First-principles data

Within r²SCAN, Mg2Y4MnCrB2 (I4/mmm) (remark: doubtful: the cell and its end members may not have kept one structure) is found to have an enthalpy of mixing ΔH_mix from the P4/mmm end members MgY2CrB and MgY2MnB of -10.83 meV atom⁻¹.